Computed values

Task: estimate the PBEsol result for Ba2Sb2S5 (space group P21/c).
Answer: lowest zone-center optical phonon frequency (negative if imaginary) -42.45 cm⁻¹, ⟨ε_∞⟩ 8.153 and direction-averaged n(0) 2.855

Q: What does PBEsol give for Cd6ZnTe7 (space group R3m)?
A: The lowest zone-center optical phonon frequency (negative if imaginary) is 16.78 cm⁻¹.